Calculated properties

According to DFT (PBEsol), SrAl2C2 in #164 (ε_biax = -0.5% in the (0001) plane) has an E(ε) − E(0) of 0.738 meV/atom and an average in-plane stress (tensile positive) of -1.554 GPa.
At the PET-OMAD-S (machine-learned potential) level, Ga3AlSb4 in Amm2 (+2.4% uniaxial strain along [001]) shows an E(ε) − E(0) of 2.563 meV/atom and a uniaxial stress σ (positive in tension) of 1.215 GPa.
According to r2SCAN meta-GGA, SrCa4O5 in C2/m (-0.8% biaxial strain in the (001) plane) has an E(ε) − E(0) of 1.388 meV/atom and an average in-plane stress (tensile positive) of -1.953 GPa.
At the r2SCAN meta-GGA level, In2AlBN4 in #82 (uniaxially strained by +2% along [110]) shows an E(ε) − E(0) of 3.481 meV/atom and a uniaxial stress σ (positive in tension) of 5.061 GPa.
At the PET-MAD-S 1.6 (machine-learned potential) level, Zn3MoO6 in #146 (+2% equibiaxial strain in (0001), other strain components zero) shows an E(ε) − E(0) of 5.730 meV/atom and an average in-plane stress (tensile positive) of 3.691 GPa.
According to PET-OMat-S (machine-learned potential), diyttrium carbide electride (+4.5% shear, axes [11-20] and [1-100]) has an E(ε) − E(0) of 6.766 meV/atom and a shear stress component of 2.056 GPa.
According to DFT-LDA, Cs2TiBr5I in #107 (ε_biax = +1% in the (110) plane) has an E(ε) − E(0) of 0.463 meV/atom and an average in-plane stress (tensile positive) of 0.224 GPa.
According to DFT-LDA, ordered Sc0.5Al0.5N in #160 (ε_biax = +1% in the (0001) plane) has an E(ε) − E(0) of 2.242 meV/atom and an average in-plane stress (tensile positive) of 3.343 GPa.